Simulation summary

According to r²SCAN+U and HSE06, orthorhombic Zr₁₁VO₂₄ (Pmm2, No. 25) has an elastic stiffness constant C44 of 22.6 GPa, an elastic stiffness constant C55 of 14.9 GPa and an elastic stiffness constant C66 of 151 GPa.